Compound	Symmetry	System	Functional	Mean density of states in a window of roughly ±0.4 eV centred on EF [states/eV per atom]
IrSn	P3̄m1	substitutional platinum on the iridium site, 1/18 substitution	DFT-r2SCAN	0.388
Ti₃VC₂P₂	P3m1	neutral phosphorus on the carbon site (next to 3 Ti and 3 V), 32 atoms/cell	SCAN+rVV10	0.381
Ba₃Cu₄P₄	P3̄m1	neutral interstitial boron, 33 atoms/cell	HSEsol	0.203
ScHfAl₄	F4̄3m	neutral hafnium vacancy defect, 48 atoms/cell	r2SCAN+SOC	0.406